First-principles data

According to r2SCAN, monoclinic La6Ru3Au (P21/m, #11) has a calculated band gap with spin-orbit coupling of 0.00 eV.

According to r2SCAN+rVV10, tetragonal Gd2O2BrCl (P4mm, #99) has an energy above hull of 9 meV/atom, a cohesive energy of 6.18 eV/atom and a density of 6.94 g/cm³.